Computed values

Q: What does r²SCAN+rVV10 give for CuAgBi (P63/mmc)?
A: The calculated band gap is 0.00 eV.